The reaction Hf(NMe2)4 → Hf(NMe2)3* + NMe2* (Hf(NMe2)4 = tetrakis(dimethylamido)hafnium) at a full inhibitor layer of butanal (bound by butanal → C4H7O* + ½ H2; 4.0 per nm²) on clean (110) facet of W (1.48 nm² of surface per supercell) was studied in r2SCAN+rVV10 (remark: the inhibitors move aside, over an unknown barrier), where its reacting Hf-N distance at the transition state equals 2.86 Å and its reacting N-W distance at the transition state equals 3.14 Å.
The reaction HfCp(NMe2)3 → Hf(C5H5)(NMe2)2* + NMe2* (HfCp(NMe2)3 = (cyclopentadienyl)tris(dimethylamido)hafnium) at a full inhibitor layer of acetylacetone (enol) (bound by Hacac → C5H7O2* + ½ H2; 2.5 per nm²) on clean (0001) facet of Ru (1.57 nm² of surface per supercell) was studied in r2SCAN+rVV10 (remark: an unconfirmed saddle; the inhibitors move aside, over an unknown barrier), where its reacting Hf-N distance at the transition state equals 3.06 Å and its reacting N-Ru distance at the transition state equals 2.18 Å.
The reaction [C2H2N3]* + Hf(NMe2)4 → NMe2* + [C2H2N3]Hf(NMe2)3 (Hf(NMe2)4 = tetrakis(dimethylamido)hafnium) at a full inhibitor layer of 1,2,4-triazole (bound by triazole + NH2* → C2H2N3* + NH3; 3.4 per nm²) on amorphous Si3N4 with 4.3 NH2 and 4.3 NH per 100 Å² of surface (1.16 nm² of surface per supercell) was studied in r2SCAN+rVV10 (remark: one patch of a glass that a learned potential made; the slab has a lower form), where its min of the two reacting Hf-N distances at the TS equals 2.43 Å, its longer active Hf-N distance in the transition state equals 2.58 Å, its min of the two reacting N-Si distances at the TS equals 1.89 Å and its longer active N-Si distance in the transition state equals 2.35 Å.
The reaction [C4H4N]* + Hf(NMe2)4 → NMe2* + [C4H4N]Hf(NMe2)3* (Hf(NMe2)4 = tetrakis(dimethylamido)hafnium) at a full inhibitor layer of pyrrole (bound by pyrrole → C4H4N* + ½ H2; 4.0 per nm²) on clean (111) facet of Cu (1.48 nm² of surface per supercell) was studied in r2SCAN+rVV10, where its min of the two reacting Hf-N distances at the TS equals 2.28 Å, its longer active Hf-N distance in the transition state equals 2.93 Å and its reacting N-Cu distance at the transition state equals 1.96 Å.
The reaction [C5H14NSi]* + HfCl4 → Cl* + [C5H14NSi]HfCl3* at a full inhibitor layer of (dimethylamino)trimethylsilane (bound by SiMe3(NMe2) → SiC5H14N* + ½ H2; 2.0 per nm²) on clean (110) facet of Mo (1.54 nm² of surface per supercell) was studied in r2SCAN+rVV10, where its reacting Hf-N distance at the transition state equals 2.23 Å, its reacting Hf-Cl distance at the transition state equals 2.74 Å and its reacting Cl-Mo distance at the transition state equals 2.78 Å.